formula & symmetry & functional & paramagnetic Curie temperature θ_p [K] \\
\hline
Ti2Fe4Al3 & P-3m1 & DFT (r2SCAN) & -208 \\